Calculated properties

According to PBE+D3(BJ), a sheet of TiS2 (two layers, parallel, S over a deeper S) (remark: doubtful) has a density of electronic states g(E) within roughly 0.2 eV on either side of the Fermi level of 0.135 states/eV per atom. At the rev-vdW-DF2 level, a nanosheet of gallium(III) antimonide (GaSb) (2L, θ = 180°, Sb atop Sb) shows a density of electronic states g(E) within roughly 0.2 eV on either side of the Fermi level of 0.411 states/eV per atom and a bilayer E$_{bind}$ per unit area of 0.397 J/m^2.